MgLuIn3Zn3 in P-4m2 | PBE (remark: doubtful: it includes the strain energy of another functional's geometry) | enthalpy of formation: -0.1 eV atom⁻¹
HgZnS2 in Cm, (010) biaxial strain, ε = -1.5% | Stillinger-Weber (force field) | volume: 22 A^3/atom
copper dichloride in Fm-3m | r2SCAN+D3(BJ) (remark: doubtful: it includes the strain energy of another functional's geometry) | energy relative to the P4/mmm phase: 224.7 meV/atom
Mn2SSe in P-6m2, pressure: 4 GPa | HSE06 | calculated energy band gap: 0.0 eV
K6MnTe4 in P63mc, ferromagnetic | PBE (remark: doubtful: it includes the strain energy of another functional's geometry) | enthalpy of formation: -0.9 eV atom⁻¹
AlB3P4 in Imm2 | PBE+D3(BJ) | volumetric mass density: 2.262 g/cm³ | mean nearest-neighbour (NN) spacing: 1.911 angstrom | a-axis lattice constant: 3.338 angstrom | c-axis length: 5.980 angstrom | mean first-shell distance at the P site: 1.912 angstrom
hexagonal lanthanum sesquioxide | r2SCAN+D4 (remark: doubtful) | reciprocal of the direction-averaged inverse hole effective mass: 1.941 m0
moly disulfide, atomically thin sheet | HSE06@PBE | electron affinity χ: 3.7 eV
Pb4TeSe3 in Pm-3m, uniaxial strain ε = -1.2% along [111] | PET-MAD-S 1.6 (machine-learned potential) (remark: without LO-TO splitting) | highest-frequency Γ mode without LO–TO splitting: 86 cm^-1
KCuH3 in I4/mcm, uniaxial strain ε = -2.4% along [110] | PET-OMat-S+D3(BJ) (machine-learned potential) | E_strain: 0.359 meV/atom | uniaxial stress (tension positive): -0.417 GPa
Co2NiSi6 in Fmmm | PBE | volume: 13 A^3/atom
VPt2S6, atomically thin sheet, at the lattice parameters of VPt2Se6 | vdW-DF-cx | WF: 6.0 eV